β-trisilicon tetranitride, substitutional As impurity at the N site, charge -1, spin 1/2, on the N site with 3 Si at a mean 1.74 Å, about C1 symmetry, nucleus: Si with 3 N at 1.75 to 1.77 Å, 1 As at 2.25 Å and 1 Si at 2.44 Å, with the most spin / DD-PBE0 on HSE06 geometries (remark: this charge is never the stable one; the isotropic part lacks core polarization) / ²⁹Si isotropic hf coupling (A<sub>xx</sub> + A<sub>yy</sub> + A<sub>zz</sub>)/3: -300 MHz / ²⁹Si dipolar hyperfine coupling T (A∥ = a<sub>iso</sub> + 2T): -34.8 MHz
Si (elemental silicon), Ti at an interstitial site, charge +2, spin 1, about C3v symmetry, nucleus: Si with 4 Si at 2.34 to 2.42 Å and 1 Ti at 2.51 Å, 2.51 Å from the atom with the most spin / HSE (remark: the isotropic part lacks core polarization) / ²⁹Si isotropic hf coupling (A<sub>xx</sub> + A<sub>yy</sub> + A<sub>zz</sub>)/3: 4.67 MHz / ²⁹Si dipolar hyperfine coupling T (A∥ = a<sub>iso</sub> + 2T): 0.44 MHz
zinc-blende SiGe, complex of a substitutional C impurity at the Si site and a Si vacancy, an ordered alloy, charge +1, spin 1/2, about Cs symmetry, nucleus: Si with 4 Ge at 2.40 to 2.42 Å, 6.33 Å from the atom with the most spin / HSE (remark: sensitive to the k-mesh; the isotropic part lacks core polarization) / ²⁹Si isotropic hf coupling (A<sub>xx</sub> + A<sub>yy</sub> + A<sub>zz</sub>)/3: -5.12 MHz / ²⁹Si dipolar hyperfine coupling T (A∥ = a<sub>iso</sub> + 2T): -4.07 MHz
low quartz (silicon(IV) oxide), N at an interstitial site, charge -2, spin 1/2, about C1 symmetry, nucleus: Si with 4 O at 1.68 to 1.76 Å and 1 N at 1.73 Å, 1.73 Å from the atom with the most spin / PBEsol on HSE06 geometries (remark: this charge is never the stable one; the isotropic part lacks core polarization) / ²⁹Si isotropic hf coupling (A<sub>xx</sub> + A<sub>yy</sub> + A<sub>zz</sub>)/3: 25.5 MHz / ²⁹Si dipolar hyperfine coupling T (A∥ = a<sub>iso</sub> + 2T): -3.34 MHz
4H-carborundum (#186), substitutional Ni impurity at the Si site, 4H polytype, charge -2, spin 1, on the hexagonal site of Si, about C3v symmetry, nucleus: Si with 4 C at 1.81 to 1.91 Å, 3.05 Å from the atom with the most spin, mean of 3 alike / HSE (remark: the isotropic part lacks core polarization) / ²⁹Si isotropic hf coupling (A<sub>xx</sub> + A<sub>yy</sub> + A<sub>zz</sub>)/3: -7.74 MHz / ²⁹Si dipolar hyperfine coupling T (A∥ = a<sub>iso</sub> + 2T): -0.79 MHz